{"compound": "PtY₄Se₃", "space_group": "Cmmm", "method": "r2SCAN", "CIELAB lightness L*": 59, "CIELAB red-green coordinate a*": -5, "CIE b*": 2, "chroma C*": 6}
{"compound": "(NH₄)₃Zr₂(SO₄)F₉·2H₂O", "space_group": "C2/m", "method": "r2SCAN+rVV10", "valence-band density-of-states effective mass [m_0]": 12, "effective density of states for holes at room temperature [cm^-3]": 1.1e+21, "energy separation ΔE to the next valence band [eV]": 0.00}